Q: What does HSE06 hybrid DFT give for the point defect P_{O} in MgO (remark: not checked against measurements)?
A: The zero phonon line (electron capture at charge 0) is 3.40 eV, the relaxation energy (electron capture at charge 0) is 1.16 eV, the mean phonon energy (electron capture at charge 0) is 73 meV, the lower bound on the Huang Rhys factor (electron capture at charge 0) is 15.8, the classical barrier to nonradiative capture (electron capture at charge 0) is 1.09 eV and the emission peak if radiative (electron capture at charge 0) is 2.24 eV.